First-principles data

[r²SCAN+rVV10] Si(100)-(2×1), with one H on each dimer atom, band of the bend of CH bonded to two C (the 3rd highest in wavenumber of 9 such; 2 modes per cell) at the reacting site after the step Si-H* + SiPh(OMe)3 → Si-SiPh(OMe)2* + MeOH, 1.2 nm² cell (remark: not checked against measurements; the product may have lower forms): infrared intensity per cell for polarization perpendicular to the surface = 0.2 km/mol
[PBEsol] hydroxylated (-111) surface of monoclinic HfO2 with 2.3 terminal OH/nm² and 2.3 bridging OH/nm², band of the symmetric Hf-O stretch of OH bonded to two Hf (mixed with the bend of OH bonded to two Hf; one mode per cell) at the reacting site after the step OH* + MeSO3H → O3SMe* + H2O, computational cell 1.3 nm² in area (remark: not checked against measurements; the product may have lower forms; less sure, as it couples to atoms that were held; rough, from few k-points): IIR per cell (in-plane, x + y) = 37 km/mol
[r²SCAN+rVV10] (0001) face of beta-Si3N4 carrying 6.0 NH2 sites and 6.0 NH sites per nm², band of the rock of CH3 bonded to N (mixed with the antisymmetric deformation of CH3 bonded to N; the highest in wavenumber of 3 such; one mode per cell) at the reacting site after the step N-Hf(NH2)(NMe2)2* + NH3 → N-Hf(NH2)2(NMe2)* + HNMe2 (earlier: Hf(NMe2)4 binds at N-H and loses NMe2 as HNMe2, then NH3 replaces the grafted group's NMe2 with NH2, releasing HNMe2), computational cell 1.5 nm² in area (remark: not checked against measurements; the product may have lower forms): infrared intensity per cell for polarization perpendicular to the surface = 5.4 km/mol
[PBEsol] α-cristobalite SiO2(101) with 4.9 single silanols per nm², band of the O-H stretch of hydrogen-bonded OH bonded to Si (2 modes per cell) at the reacting site before the step Hf-O-H* + ZnEt2 → Hf-O-ZnEt* + C2H6 (earlier: HfCl4 binds at O-H and loses Cl as HCl, then H2O replaces the grafted group's Cl with OH, releasing HCl (three times)), 1.6 nm² cell (remark: not checked against measurements; rough, from few k-points): IIR per cell (in-plane, x + y) = 3400 km/mol
[PBEsol] hydroxylated α-Al2O3(1-102) surface with 4.1 terminal and 4.1 bridging OH groups per nm², band of the O-H stretch of OH bonded to Al and Hf (the lower in wavenumber of 2 such; one mode per cell) at the reacting site after the step O-H* + HfCl4 → O-HfCl3* + HCl, computational cell 1.2 nm² in area (remark: not checked against measurements; the product may have lower forms; rough, from few k-points): IIR per cell (in-plane, x + y) = 120 km/mol
[rev-vdW-DF2] clean Rh(111), band of the skeletal bend at CH bonded to two C and Rh (the 2nd highest in wavenumber of 3 such; 2 modes per cell) at the reacting site after the step RuCp2 → Ru(C5H5)* + C5H5*, computational cell 1.0 nm² in area (remark: not checked against measurements; the product may have lower forms): infrared intensity per cell for polarization perpendicular to the surface = 0.0 km/mol
[rev-vdW-DF2] a-InGaZnO4 (6.9 OH/nm²), band of the O-H stretch of hydrogen-bonded OH bonded to Ga and In (one mode per cell) at the reacting site before the step O-AlCl2* + H2O → O-AlCl(OH)* + HCl (earlier: AlCl3 monomer binds at O-H and loses Cl as HCl), computational cell 1.2 nm² in area (remark: not checked against measurements; one small patch, and a learned potential made the glass): infrared intensity per cell for polarization perpendicular to the surface = 12 km/mol
[PBEsol] hydroxylated MgO(111), with 13.1 bridging OH per nm², band of the rock of CH3 bonded to N (the highest in wavenumber of 3 such; 3 modes per cell) at the reacting site after the step O-H* + Hf(NMe2)4 → O-Hf(NMe2)3* + HNMe2, 0.9 nm² cell (remark: not checked against measurements; the product may have lower forms): infrared intensity per cell for polarization perpendicular to the surface = 12 km/mol
[PBEsol] Ge(100)-(2×1):H,OH (one of each per dimer, OH at the same end of every dimer in a row), band of the Hf-O stretch of OH bonded to Ge and Hf (mixed with the antisymmetric Hf-Cl stretch of Cl bonded to Hf; one mode per cell) at the reacting site after the step O-H* + HfCl4 → O-HfCl3* + HCl, computational cell 1.3 nm² in area (remark: not checked against measurements; the product may have lower forms; rough, from few k-points): IIR per cell (in-plane, x + y) = 110 km/mol
[r²SCAN+rVV10] clean Ru(0001), band of the rock of CH3 bonded to Si (the lower in wavenumber of 2 such; 3 modes per cell) at the reacting site after the step SiMe3* → SiMe2* + Me* (earlier: SiMe3(NMe2) dissociates at its bond to NMe2), computational cell 1.0 nm² in area (remark: not checked against measurements; the product may have lower forms): infrared intensity per cell for polarization perpendicular to the surface = 10 km/mol
[r²SCAN+rVV10] H-covered In0.5Ga0.5P(001)-2×2, band of the P-Zn stretch of Zn bonded to C and P (mixed with the motion of the slab's own bonds; one mode per cell) at the reacting site after the step Zn(CH3)2(g) + H* → ZnCH3* + CH4(g) (at a surface P atom; with one H on each dimer), 1.3 nm² cell (remark: not checked against measurements; the product may have lower forms): infrared intensity per cell for polarization perpendicular to the surface = 2.6 km/mol